Computed values

HSE06 gives Znᵢ-N_O in wurtzite ZnO (space group P6₃mc) (charge +2, spin 1/2, about C1 symmetry, nucleus: Zn with 3 O at 1.85 to 2.20 Å, 1 N at 1.97 Å and 2 Zn at 2.48 to 2.67 Å, 1.97 Å from the atom with the most spin) (remark: the isotropic part lacks core polarization) a principal ⁶⁷Zn hyperfine value (smallest in size) of -19.7 MHz, a principal ⁶⁷Zn hyperfine value (middle in size) of -21.5 MHz and a principal ⁶⁷Zn hyperfine value (largest in size) of -26.0 MHz.